Compound; Space group; Functional; Remark; Result
Mg3 O4 Zn1; Pm; PBEsol on HSE06 bands + spin-orbit coupling; -; mean mobility of electrons over crystal directions at 300 K 153.7 cm² V⁻¹ s⁻¹
Nb2 Sn1; Cmmm; optB88-vdW; without LO-TO splitting; highest Γ-point phonon frequency 229 1/cm